At the MS0 level, La2AlSi2 (Immm) (on the lattice of La2InSi2) shows a density of states within about 0.2 eV of the Fermi energy of 0.648 states/eV per atom.

At the DFT-LDA level, Ga5N4P (R3m, No. 160) shows a density of states within about 0.2 eV of the Fermi energy of 0.053 states/eV per atom.

According to MN15-L, δ′-NbN (+1.5% uniaxial deformation along [1-100]) has a density of states within about 0.2 eV of the Fermi energy of 0.187 states/eV per atom and an average vF of 4.769 10⁵ m/s.

According to GGA-PBEsol, TiPt2In (P4/mmm, No. 123) has a density of states within about 0.2 eV of the Fermi energy of 0.703 states/eV per atom, an average vF of 3.279 10⁵ m/s, a direction-averaged Drude plasma frequency of 3.988 eV, a ħω_p,ab of 4.161 eV, a Drude plasma energy ħω_p along the c axis of 3.617 eV and a direction-averaged resistivity scaling figure of merit (ρ0λ) of 12.98 10⁻¹⁶ Ω m².

According to vdW-DF2, LaYSbN2 (I4mm, No. 107) has a density of states within about 0.2 eV of the Fermi energy of 1.014 states/eV per atom.

According to GGA-PBEsol, V4AuC2P (P-6m2, No. 187) (at the lattice parameters of Ta4AuC2P) has a density of states within about 0.2 eV of the Fermi energy of 0.755 states/eV per atom.

At the GGA-PBEsol level, Lu2NS (R3m, No. 160) (at the lattice parameters of Sc2NS) shows a density of states within about 0.2 eV of the Fermi energy of 0.346 states/eV per atom, an average vF of 4.661 10⁵ m/s, a direction-averaged Drude plasma frequency of 3.996 eV, a ħω_p,ab of 4.675 eV, a Drude plasma energy ħω_p along the c axis of 2.047 eV and a direction-averaged resistivity scaling figure of merit (ρ0λ) of 15.92 10⁻¹⁶ Ω m².

At the DFT-LDA level, SrMnAs (P4/nmm, No. 129) (remark: not the ground state) shows a density of states within about 0.2 eV of the Fermi energy of 0.706 states/eV per atom, a spin polarization around the Fermi energy of -36.20 % and a largest single-site spin moment (m_max) of 1.900 Bohr magnetons.